Computed values

An ordered monolayer of the thiol C6H6S (R-SH → RS* + H*, R = phenyl, H* on a surface anion) on clean alpha-Al$_2$O$_3$ (0001) (5.11 molecules per nm², 2 per cell) was studied in rev-vdW-DF2 (remark: this kind of calculation missed its lab check; such changes were mostly too negative), where its surface-dipole contribution to the work function change on coating (vacuum-level step, no band bending) equals 0.50 eV.
Within HSE06 on r2SCAN geometries, an In atom (with a share of the trapped electrons; neighbours O at 2.12, 2.26, 2.29 and 2.48 Å; nearest metal In at 2.89 Å; 1.85 Å from the defect) at an O vacancy (charge 0; the missing O was bonded to 2 In and 1 Ga; nearest metals In at 1.9 Å, In at 2.0 Å, Ga at 2.9 Å, Zn at 3.9 Å and Zn at 4.0 Å) in a-InGaZnO$_4$ (low density, 5.53 g/cc) (remark: such values missed their lab check, which had only other elements; a learned potential made the glass; the sign means little, as η is near 1) is found to have a ¹¹⁵In nuclear quadrupole coupling constant (C_Q) of 329 MHz and an asymmetry parameter η of the electric field gradient tensor of 0.94.
A Li$_{\mathrm{Zn}}$ center in zincite (zinc oxide) (charge -1, no free-carrier scattering, 1e20 defects/cm³) was studied in PBEsol (partly with r2SCAN force constants) + T-matrix and Boltzmann transport (remark: the same calculation in r2SCAN missed its lab check on dopants that give free carriers; the defect's scattering is probably a little low), where its average phonon-defect relaxation rate 1/τ at 1.5 THz, force-constant change only equals 0.49 ns⁻¹, its average phonon-defect relaxation rate 1/τ at 2 THz, force-constant change only equals 1.5 ns⁻¹, its average phonon-defect relaxation rate 1/τ at 3 THz, force-constant change only equals 15 ns⁻¹ and its average phonon-defect relaxation rate 1/τ at 4 THz, force-constant change only equals 15 ns⁻¹.
Within HSE06 on r2SCAN geometries, the hexagonal stacking inclusion, four layers thick, on (111) in indium antimonide (F$\bar{4}$3m) (both faces together, repeated every 61 Å) (remark: not checked against measurements; the cell has little or no gap) is found to have a calculated energy gap E$_g$ of the pristine crystal (no fault) of 0.251 eV.
The (223) surface of Pb (Fm-3m) (unreconstructed, vicinal to (111)) was studied in PBEsol (remark: not checked against measurements), where its surface energy equals 0.4 J/m². Experimentally, Pb (fcc, Fm-3m) has a mean surface energy of 0.56 J/m².
Within ωB97M-V/SMD//B3LYP-D4, the aqueous cleavage of the Si-Br bond of SiH3-Br by water (helped by HF) (3 further explicit waters, etchant at 1 mol/L, associative path) (remark: this method missed its lab check) is found to have a Gibbs free energy of the reactant complex relative to the separated reactants at 25 °C of 28.4 kJ/mol, a free energy of the adduct intermediate relative to the isolated reactants at 25 °C of 13.8 kJ/mol, a Gibbs energy change from the separated reactants to transition state 2 (Si–Br bond scission accompanied by 2 hydrogen transfers) at 25 °C of 17.3 kJ/mol and a Gibbs energy ΔG of the post-reactive complex relative to the reactants at infinite separation (25 °C) of -8.8 kJ/mol.
Within optB88-vdW//PBE0-D3(BJ), the gas-phase reaction CH2CHCHCHCCH → CH2CHCCCCH + H2 (remark: not checked against measurements) is found to have a reaction enthalpy at 298 K of 153.8 kJ/mol.
Within r2SCAN-D4/SMD//B3LYP-D4 with no outer waters, the aqueous conversion of [AlCl2(OH)(H2O)3] (octahedral, singlet) to [AlCl2(OH)(H2O)] (tetrahedral, singlet) (balanced by liquid water) (remark: not checked against measurements) is found to have a change in standard Gibbs free energy at 25 °C of -1.8 kJ/mol.
Within ωB97M-V//ωB97X-D3(BJ), the appearance of O⁺ from gaseous IrO$_2$Br$_2$ under electron impact (co-products: IrOBr$_2$ + 2 e⁻) (remark: not checked against measurements) is found to have a reaction threshold energy from thermochemistry at 0 K of 16.79 eV.
fluorine interstitial defect in amorphous In-Ga-Zn oxide of metal composition In:Ga:Zn = 1:2:1 (charge -1, as a fluoride ion, with F bonded to Ga at 2.16 Å, Zn at 2.17 Å, In at 2.31 Å) was studied in r2SCAN (remark: a learned potential made the glass), where its highest harmonic vibrational frequency of the defect atoms (host fixed) equals 283 1/cm and its Bader charge of that F equals -0.80 e.
N(CH$_3$)$_3$* on W(110) was studied in detailed balance with unit sticking on r2SCAN+rVV10//rev-vdW-DF2 (remark: the same calculation in rev-vdW-DF2 missed its lab check on binding energies), where its log₁₀ of the desorption rate coefficient in s⁻¹ at 200 °C equals 2.5, its log₁₀ of the desorption rate coefficient in s⁻¹ at 300 °C equals 5.0 and its log₁₀ of the desorption rate coefficient in s⁻¹ at 400 °C equals 6.7.
Within r2SCAN, an O atom (bonded to 3 In and 1 Zn; 3.12 Å from the defect) at an O vacancy (charge +2; the missing O was bonded to 1 In and 2 Ga; nearest metals Ga at 2.2 Å, In at 2.6 Å, Ga at 3.0 Å, Zn at 3.4 Å and In at 3.5 Å) in amorphous mixed oxide of indium, gallium and zinc in the atomic proportions 1:3:2 (remark: not checked against measurements; a learned potential made the glass; includes a lasting rearrangement of the glass; without the cell's charged background, about 0.2 eV higher per unit of positive charge; with the core hole its sign may differ) is found to have an initial-state contribution to the O 1s binding energy shift from the average over O atoms in the defect-free film of -0.07 eV and an initial-state O 1s core-level shift (CLS) from the same atom's binding energy in the pristine structure of 0.04 eV.